manganese disulphide (Fd-3m, No. 227), uniaxially strained by +1.5% along [111]
functional: WC
net magnetic moment μ: 0.9 μB per atom

K2Sb2Co2O7 (C2/m, No. 12)
functional: r²SCAN
net magnetic moment μ: 0.0 μB per atom

Pt2Re2S7Se (P3m1, No. 156)
functional: GGA-PBE
net magnetic moment μ: 0.0 μB per atom

CdMnAsCl (R3m), +2% biaxial strain in the (10-10) plane
functional: GGA-PBE
remark: not the ground state
net magnetic moment μ: 1.2 μB per atom

Mn2SSe (P3m1, No. 156), under biaxial strain of +1.6% in the (10-10) plane
functional: GGA-PBE
remark: not the ground state
net magnetic moment μ: 2.5 μB per atom

silver cobalt chromium oxide (AgCoCrO4) (Imma, No. 74)
functional: PBE+U
net magnetic moment μ: 0.3 μB per atom

nickel(II) stannate (R-3, No. 148)
functional: r2SCAN0
net magnetic moment μ: 0.0 μB per atom

manganese platinum nickel antimonide (Mn3PtNi2Sb3) (P3m1, No. 156), under biaxial strain of -3% in the (0001) plane
functional: PW91
net magnetic moment μ: 1.3 μB per atom

bismuth iron oxide (R3m, No. 160)
functional: GGA-PBEsol
net magnetic moment μ: 0.6 μB per atom
expt.: BiFeO3 (perovskite): saturation moment per atom 0.01 μB (in a saturating field, 5 K, weak ferromagnetism of canted antiferromagnet, epitaxial film, SQUID magnetometry)

Mn2AsCl (Cm, No. 8), using the Mn2PCl cell parameters
functional: HSE
net magnetic moment μ: 0.0 μB per atom

PbFePO5 (C2/m, No. 12)
functional: r²SCAN
net magnetic moment μ: 0.0 μB per atom

Co-Pt compound CoPt (Pm-3m, No. 221), using the CoFe cell parameters
functional: GGA-PBEsol
net magnetic moment μ: 0.7 μB per atom
expt.: unstrained CoPt (L1_0, P4/mmm): saturation moment per atom 0.95 μB (sample only partially ordered, neutron diffraction)